DFT results

| Compound | Method | Remark | Result |
|---|---|---|---|
| P-6m2 WN(0001) on Pm-3m SrHg(111) | r2SCAN+rVV10 | - | work per unit area to separate the interface into two free surfaces 3.07 J/m²; closest atomic contact across the interface 2.48 Å; Φ(WN) − Φ(SrHg) 4.21 eV |
| cubic AlAs (110)/cubic CaO (100) heterojunction | r2SCAN+rVV10 with HSE06 band edges | - | valence band offset (AlAs relative to CaO) 2.36 eV; conduction band offset (AlAs relative to CaO) -0.970 eV |
| cubic TiN (100) on top of sodalite-type Ca₄Al₆O₁₃ (100) | r2SCAN+rVV10 | - | closest atomic contact across the interface 1.91 Å; interface dipole barrier 1.08 eV |
| monolayer GaSe on PtTe2 | r2SCAN+rVV10 with HSE06 band edges | this method failed a lab check: a barrier's change between two contacts, against spectra | n-type Schottky barrier 0.998 eV; p-type Schottky barrier 1.99 eV |